Task: estimate the HSE12s result for SrMgSi in No. 62.
Answer: calculated smallest direct gap 0.354 eV

Q: What does BEEF-vdW give for an YSc2S3(10-10) slab in No. 164 (12.9-Å-thick slab)?
A: The density of states within about 0.2 eV of the Fermi level is 0.585 states/eV per atom.

Q: What does DFT-PBEsol give for an iron dopant on a nickel site (next to 1 La, 4 Ni, 3 Sn and 3 Y) in LaYNi4Sn2 in No. 187 (1/16 substitution) (remark: doubtful)?
A: The largest spin moment on one atom is 0.678 μB.

Q: What does DFT (LDA) give for a 2D form of MoSeTe?
A: The ionization energy is 5.21 eV.

Task: estimate the HISS result for the (100) surface of In3BiTe4 in I4/mmm (6.2 Å film) (remark: doubtful).
Answer: work function 4.38 eV

Q: What does DFT-PBEsol give for Zr substituting for Sr in β-SrSi2 in I41/amd (1 in 10)?
A: The substitution energy is 0.65 eV.

Task: estimate the SevenNet-l3i5 (machine-learned potential) result for a neutral N vacancy in a sheet of PdN2O6 (36-atom cell, from the pure elements).
Answer: formation energy 1.82 eV

Q: What does r²SCAN+D3(BJ) give for a Rb2KRhF6(110) slab in No. 225 (12.6-Å-thick slab)?
A: The surface energy is 0.46 J/m².

Task: estimate the r²SCAN+D3(BJ) result for a niobium dopant on a copper site in CuCNS in No. 186 (1/8 substitution).
Answer: substitution energy 2.47 eV

Task: estimate the DFT-r2SCAN result for K5H4F in No. 71.
Answer: electron effective mass 0.66 electron masses

Q: What does PET-OMat-S (machine-learned potential) give for RuCu5 in No. 6?
A: The volume is 12.3 Å³ per atom.

Task: estimate the r²SCAN+D3(BJ) result for a HfMoGe(001) slab in No. 62 (16.5-Å-thick slab).
Answer: density of states within about 0.2 eV of the Fermi level 0.498 states/eV per atom

Task: estimate the DFT-PBEsol result for the (11-20) surface of YAgS2 in P3m1 (4.0 Å film).
Answer: surface energy 0.55 J/m²

Q: What does r²SCAN+rVV10 give for a 2D form of CoAlCl6 in No. 5 (3L)?
A: The cleavage energy is 0.23 J/m².

Task: estimate the DFT-HSE06 result for an Ag2HgGeSe3Te(010) slab in No. 8 (8.4-Å-thick slab).
Answer: calculated smallest direct gap 1.984 eV

Task: estimate the optB88-vdW result for an Y5HfN6(010) slab in No. 12 (10.1-Å-thick slab).
Answer: density of states within about 0.2 eV of the Fermi level 0.263 states/eV per atom